| compound | symmetry | method | result |
|---|---|---|---|
| CrFeTi | Amm2, no. 38 | r2SCAN meta-GGA | mean Bader charge on titanium atoms 1.29 e; mean Bader charge on chromium atoms -0.40 e; mean Bader charge on iron atoms -0.88 e |
| MgScZr | P4/nmm, no. 129 | r2SCAN meta-GGA | mean Bader charge on scandium atoms 0.99 e; mean Bader charge on magnesium atoms -0.34 e; mean Bader charge on zirconium atoms -0.65 e |